r2SCAN meta-GGA predicts that the barium ruthenium aluminum oxide Ba2RuAlO6 [Fm-3m, No. 225] (strained +3% in shear between [110] and [001]) (remark: not the ground state) has a maximum local spin moment of 1.687 μB, a strain energy per atom of 4.610 meV atom⁻¹ and a τ of 3.998 GPa. rVV10 predicts that GaTaSeCl4 [C2, No. 5] (-3% [100] uniaxial strain, lateral dimensions fixed) has a calculated Eg (direct) of 1.801 eV. PET-OMat-S (machine-learned potential) predicts that the sodium gallium arsenide NaGaAs [C2/m, No. 12] (biaxially strained by -1% in the (001) plane) has a V/N of 23.8 Å³ per atom. SCAN+rVV10 gives Th2NAsO [P3m1, No. 156] (biaxially strained by +1.5% in the (0001) plane) a strain energy per atom of 6.473 meV atom⁻¹ and an average in-plane stress (tensile positive) of 3.520 GPa.